First-principles data

With r2SCAN+rVV10, we obtain for PbGeSe$_2$ (Pm, no. 6) a bulk modulus of 39 GPa. With r2SCAN+rVV10, we obtain for Cu$_2$InS$_3$ (Fdd2, no. 43) a bulk modulus of 82 GPa. Calculations on Ti2Mo2C3 (C2/m) with r2SCAN meta-GGA yield a bulk modulus of 238 GPa. With r2SCAN+U, we obtain for perovskite CaMoO$_3$ a bulk modulus of 179 GPa. Calculations on MnCo$_3$ (Fm$\bar{3}$m, no. 225) with r2SCAN meta-GGA yield a bulk modulus of 186 GPa. Calculations on BaGeO$_3$ (P$\bar{1}$, no. 2) with r2SCAN meta-GGA yield a bulk modulus of 58 GPa. With r2SCAN meta-GGA, we obtain for Al2(CN2)3 (R-3c) a bulk modulus of 113 GPa. With r2SCAN+U, we obtain for Ni$_5$GeO$_4$(BO$_3$)$_2$ (Pnma, no. 62) a bulk modulus of 193 GPa. Calculations on ordered W$_{0.5}$Mo$_{0.5}$O$_2$ (P2$_1$/c, no. 14) with r2SCAN+U yield a bulk modulus of 230 GPa. With r2SCAN+rVV10, we obtain for ScPt2In2 (Pmmn) a bulk modulus of 125 GPa. With r2SCAN meta-GGA, we obtain for Hf$_3$Co$_4$Si$_4$ (Immm, no. 71) a bulk modulus of 188 GPa. Calculations on Mn$_4$Fe$_2$Ga$_3$ (P$\bar{3}$m1, no. 164) with r2SCAN meta-GGA yield a bulk modulus of 96 GPa.